Fe2GaMoO6 [R3] by r²SCAN+U → calculated electronic band gap 1.45 eV
Na₃TbHfO₅ [C2/c, no. 15] by r2SCAN (remark: 4f levels left out) → calculated electronic band gap 4.95 eV